Computed values

PBEsol0 gives K6Fe2O5 (Cm) a theoretical smallest direct gap of 3.519 eV and a largest spin moment on one atom of 3.566 μB.